formula; symmetry; case; method; result
Co2Ni2PtBe; P4/mmm; double counting: fixed, kelvin: 600; PBEsol+DMFT at 600 K with a fixed double counting; proportion of states on the magnetic ions at the poorer edge of the DMFT band gap, defined as 0 if the gap is absent or set by a broad band 0.0 %
Ca2CoO4; I4/mmm, No. 139; double counting: following, kelvin: 600; PBEsol+DMFT at 600 K; proportion of states on the magnetic ions at the poorer edge of the DMFT band gap, defined as 0 if the gap is absent or set by a broad band 0.0 %
CaCu5-type LaCo5; -; double counting: fixed, kelvin: 600; PBEsol+DMFT at 600 K with a fixed double counting; "proportion of states on the magnetic ions at the poorer edge of the DMFT band gap, defined as 0 if the gap is absent or set by a broad band 0.0 %; DMFT lasting moment m averaged over the Co sites 0.8 Bohr magnetons"
Mg6RuO8; Fm-3m, No. 225; double counting: following, kelvin: 1200; PBEsol+DMFT at 1200 K; proportion of states on the magnetic ions at the poorer edge of the DMFT band gap, defined as 0 if the gap is absent or set by a broad band 69 %
CrAsO4 (chromium arsenate); Cmcm, No. 63; double counting: following, kelvin: 600; PBEsol+DMFT at 600 K; "proportion of states on the magnetic ions at the poorer edge of the DMFT band gap, defined as 0 if the gap is absent or set by a broad band 78 %; DMFT lasting moment m averaged over the Cr sites 2.9 Bohr magnetons"
MnC2O5; Fd-3m, No. 227; double counting: following, kelvin: 600; PBEsol+DMFT at 600 K; "proportion of states on the magnetic ions at the poorer edge of the DMFT band gap, defined as 0 if the gap is absent or set by a broad band 65 %; DMFT lasting moment m averaged over the Mn sites 4.9 Bohr magnetons"
MnV3O4; I4/mmm, No. 139; double counting: following, kelvin: 600; PBEsol+DMFT at 600 K; proportion of states on the magnetic ions at the poorer edge of the DMFT band gap, defined as 0 if the gap is absent or set by a broad band 81 %
Ba2CrRuO6; P6_3mc, No. 186; double counting: following, kelvin: 600; PBEsol+DMFT at 600 K; proportion of states on the magnetic ions at the poorer edge of the DMFT band gap, defined as 0 if the gap is absent or set by a broad band 42 %